Simulation summary

Compound & Symmetry & System & Functional & Remark & Result \\
\hline
K2NbCl2Br4 & C2/m & (110) surface, 11.7 Å film & SCAN+rVV10 & - & density of electronic states g(E) within roughly 0.2 eV on either side of the Fermi level 1.187 states/eV per atom \\
Co$_{2}$CuZr$_{2}$(100) surface & P4/mbm & film 13.2 angstroms in thickness & r2SCAN+rVV10 & - & density of electronic states g(E) within roughly 0.2 eV on either side of the Fermi level 1.016 states/eV per atom \\
AgAl$_{8}$(100) surface & I4/mmm & film 12.8 angstroms in thickness & TM & - & density of electronic states g(E) within roughly 0.2 eV on either side of the Fermi level 0.436 states/eV per atom \\
TaNbCrRu & - & (110) film, about 11 Å thick, with V for the outermost Cr & PBEsol & - & density of electronic states g(E) within roughly 0.2 eV on either side of the Fermi level 0.929 states/eV per atom; degree of spin polarisation around E$_{F}$ 0.45 %; highest spin moment of any atom 0.902 μB \\
Pd$_{2}$Sc$_{3}$(100) surface & P4/mbm & film 3.6 angstroms in thickness & r2SCAN & - & density of electronic states g(E) within roughly 0.2 eV on either side of the Fermi level 1.100 states/eV per atom \\
Al$_{4}$CoTi(010) surface & Amm2 & film 9.8 angstroms in thickness & PBEsol & - & density of electronic states g(E) within roughly 0.2 eV on either side of the Fermi level 0.674 states/eV per atom \\
AgGa$_{5}$Mg$_{4}$(101) surface & P4/mmm & film 6.0 angstroms in thickness & PBEsol & doubtful & density of electronic states g(E) within roughly 0.2 eV on either side of the Fermi level 0.374 states/eV per atom \\
Sn2Se3 & R-3m & - & rVV10 & - & density of electronic states g(E) within roughly 0.2 eV on either side of the Fermi level 0.472 states/eV per atom; arithmetic mean of the Voigt and Reuss shear moduli 7.19 GPa; isotropic Young's modulus in the Voigt–Reuss–Hill (VRH) scheme 20.38 GPa; elastic constant C$_{11}$ 69.66 GPa; elastic constant C$_{12}$ 34.50 GPa; elastic constant C$_{13}$ 31.55 GPa \\
Ga$_{3}$Mg$_{2}$Pd$_{2}$ & - & (001) slab, about 12 Å thick, orientation given in the ordered crystal's axes, with aluminum in place of the outermost gallium & r2SCAN & - & density of electronic states g(E) within roughly 0.2 eV on either side of the Fermi level 0.323 states/eV per atom \\
CaPd2Sn & - & (100) film, about 8 Å thick (on the ordered crystal's own axes), with Al for the outermost Sn & r2SCAN & - & density of electronic states g(E) within roughly 0.2 eV on either side of the Fermi level 0.452 states/eV per atom \\
MnFe3Co & Cm & (010) surface, 5.9 Å film & HSE06 & - & density of electronic states g(E) within roughly 0.2 eV on either side of the Fermi level 0.338 states/eV per atom; degree of spin polarisation around E$_{F}$ -34.33 %; highest spin moment of any atom 3.837 μB \\
S$_{4}$Se$_{2}$Sn$_{2}$Ta & C2/m & - & HSE06+D3(BJ) & - & density of electronic states g(E) within roughly 0.2 eV on either side of the Fermi level 0.153 states/eV per atom \\